Calculated properties

compound, symmetry, method, volume per atom [A^3/atom]
tetragonal Ag3 P1 Se4, I-42m, DFT-PBEsol, 24.3
tetragonal Ir4 Nb3 Zn1, P4/mmm, DFT-PBEsol, 15.1
tetragonal Ag5 Mg1 Sr1, I-4m2, DFT (r2SCAN), 20.7
trigonal Al1 As3 Ga5 N3, P31m, PET-MAD-S 1.6 (machine-learned potential), 16.5